Simulation summary

compound, space group, case, theory, maximum first-shell bond length around uranium [angstrom], strain along the (001) plane normal [%]
orthorhombic URe₂, Cmcm, +2% isotropic strain within the (001) plane, r2SCAN, 2.651, -2.350